Ba4YMn3O12 (space group R-3m, #166); r²SCAN+U; mean phonon frequency (Ba): 89 cm-1; mean phonon frequency (Y): 192 cm-1; mean phonon frequency (Mn): 314 cm-1; mean phonon frequency (O): 381 cm-1
cubic NaClO3; r²SCAN; mean phonon frequency (Na): 168 cm-1; mean phonon frequency (Cl): 490 cm-1; mean phonon frequency (O): 421 cm-1
PrSbO4 (space group P21/c, #14); r²SCAN; mean phonon frequency (Pr): 142 cm-1; mean phonon frequency (Sb): 239 cm-1; mean phonon frequency (O): 437 cm-1
Dy2Pd2Cd (space group P4/mbm, #127); r²SCAN; mean phonon frequency (Dy): 89 cm-1; mean phonon frequency (Pd): 98 cm-1; mean phonon frequency (Cd): 84 cm-1
YPtSn (space group P-62m); r²SCAN; mean phonon frequency (Y): 138 cm-1; mean phonon frequency (Pt): 92 cm-1; mean phonon frequency (Sn): 134 cm-1
Fe3F8·2H2O (space group P-1, #2); r²SCAN+U; mean phonon frequency (Fe): 256 cm-1; mean phonon frequency (O): 391 cm-1; mean phonon frequency (H): 1687 cm-1; mean phonon frequency (F): 283 cm-1
MnFeSiO4 (space group Pnma); r²SCAN+U; mean phonon frequency (Mn): 189 cm-1; mean phonon frequency (Fe): 193 cm-1; mean phonon frequency (Si): 577 cm-1; mean phonon frequency (O): 471 cm-1
Ca4VF10 (space group C2/m, #12); r²SCAN+U; mean phonon frequency (Ca): 231 cm-1; mean phonon frequency (V): 213 cm-1; mean phonon frequency (F): 277 cm-1
CaMg2MnSe4 (space group I4/mmm, #139); r²SCAN; mean phonon frequency (Ca): 202 cm-1; mean phonon frequency (Mg): 172 cm-1; mean phonon frequency (Mn): 120 cm-1; mean phonon frequency (Se): 128 cm-1
AgScP2Se6 (space group P-31c, #163); r²SCAN+rVV10; mean phonon frequency (Ag): 39 cm-1; mean phonon frequency (Sc): 208 cm-1; mean phonon frequency (P): 377 cm-1; mean phonon frequency (Se): 138 cm-1
HoCo3B2 (space group P6/mmm, #191); r²SCAN; mean phonon frequency (Ho): 118 cm-1; mean phonon frequency (Co): 240 cm-1; mean phonon frequency (B): 511 cm-1
Eu3(BO3)2 (space group C2/c); r²SCAN; mean phonon frequency (Eu): 109 cm-1; mean phonon frequency (B): 876 cm-1; mean phonon frequency (O): 447 cm-1
ThRhGa (space group P-62m, #189); r²SCAN; mean phonon frequency (Th): 88 cm-1; mean phonon frequency (Rh): 111 cm-1; mean phonon frequency (Ga): 146 cm-1
CuTi2O2(PO4)2 (space group P21/c); r²SCAN; mean phonon frequency (Cu): 198 cm-1; mean phonon frequency (Ti): 337 cm-1; mean phonon frequency (P): 646 cm-1; mean phonon frequency (O): 500 cm-1
MgRu2O8 (space group P1, #1); r²SCAN+rVV10; mean phonon frequency (Mg): 300 cm-1; mean phonon frequency (Ru): 258 cm-1; mean phonon frequency (O): 415 cm-1
gamma-GeSe (space group P63mc); r²SCAN+rVV10; mean phonon frequency: 138 cm-1; Debye temperature of the mean phonon frequency: 266 K; widest phonon gap: 13 cm-1; zero point energy: 25.8 meV/atom; isochoric specific heat at 298 K: 0.315 J/(g K)
Na3OsH7 (space group P42/mnm, #136); r²SCAN; mean phonon frequency (Na): 155 cm-1; mean phonon frequency (Os): 120 cm-1; mean phonon frequency (H): 1114 cm-1
Mn4Al11 (space group P-1, #2); r²SCAN; mean phonon frequency (Mn): 225 cm-1; mean phonon frequency (Al): 273 cm-1
Cu2FeSnS4 (space group P-42m, #111); r²SCAN; mean phonon frequency (Cu): 116 cm-1; mean phonon frequency (Fe): 176 cm-1; mean phonon frequency (Sn): 137 cm-1; mean phonon frequency (S): 262 cm-1
CsSnS3 (space group P-1); r²SCAN+rVV10; mean phonon frequency (Cs): 55 cm-1; mean phonon frequency (Sn): 143 cm-1; mean phonon frequency (S): 226 cm-1
Cu6MnTaSe8 (space group F-43m, #216); r²SCAN; mean phonon frequency (Cu): 134 cm-1; mean phonon frequency (Mn): 222 cm-1; mean phonon frequency (Ta): 158 cm-1; mean phonon frequency (Se): 158 cm-1
BaAlSi5O2N7 (space group P1, #1); r²SCAN; mean phonon frequency (Ba): 70 cm-1; mean phonon frequency (Al): 462 cm-1; mean phonon frequency (Si): 551 cm-1; mean phonon frequency (O): 504 cm-1; mean phonon frequency (N): 654 cm-1
o-Ni4B3; r²SCAN; mean phonon frequency (Ni): 222 cm-1; mean phonon frequency (B): 528 cm-1
CoPtF6 (space group P-31c, #163); r²SCAN+U; mean phonon frequency (Co): 212 cm-1; mean phonon frequency (Pt): 196 cm-1; mean phonon frequency (F): 339 cm-1